ZnBeWMoN4 in R3m by HSE -> calculated energy band gap 0.61 eV
Ca5V3O13 in No. 176 by r²SCAN -> volume per atom 13.8 Å³/atom
Ba3LaCuAs4 in No. 13, nonmagnetic calculation by r²SCAN -> theoretical density 5.27 g/cc, cohesive energy (E_coh) 4.05 eV atom⁻¹
LiGaSn2P4 in I-4, light: lamp, lifetime: 1, gap: HSE06, bands: semilocal by AMSET (on r²SCAN's bands) -> electron drift mobility in the PV cell 636.6 cm2/V·s, μ_p in the cell 134.0 cm2/V·s
Ti9Sn2Si2C6 in No. 166 by r²SCAN -> volume per atom 13.5 Å³/atom
TiTa3O6 in No. 182 by r²SCAN+U -> volume per atom 11.6 Å³/atom
MgB12H9 in No. 12 by r²SCAN -> enthalpy of formation -0.27 eV atom⁻¹
Ba2Ag(PO4)2 in P21/c by r²SCAN -> largest atomic magnetic moment 0.37 μ_B, J_s 0.00 T, lowest energy among non-FM spin configurations, referenced to FM -55 meV per magnetic atom
La2IrO4 in No. 12 by r²SCAN -> volume per atom 15.3 Å³/atom
Mo3Fe2 in P4/m by r²SCAN -> net spin moment 0.00 μB/atom
Sc2RhIr11Sn2B2 in No. 99 by r²SCAN -> theoretical density 16.42 g/cc, cohesive energy (E_coh) 6.67 eV atom⁻¹, electronic density of states at the Fermi level N(E_F) 0.373 per eV per atom
MnReF6 in No. 148 by r²SCAN+U -> net spin moment 0.25 μB/atom
ScGaTe2Se in No. 11 by r²SCAN+rVV10 -> calculated smallest direct gap 0.98 eV
Be(NO3)F in No. 19 by r²SCAN+rVV10 -> enthalpy of formation -1.50 eV atom⁻¹
V3CrFe2 in No. 123 by r²SCAN -> net spin moment 0.24 μB/atom
Li25PdTe13 in No. 47 by r²SCAN -> volume per atom 22.9 Å³/atom